First-principles data

Within r²SCAN, ErScNi in Pnma is found to have a formation energy of -0.34 eV atom⁻¹.
Within r2SCAN+U+rVV10, F12 Mo2 Zn1 in R-3 is found to have a formation energy of -2.61 eV atom⁻¹.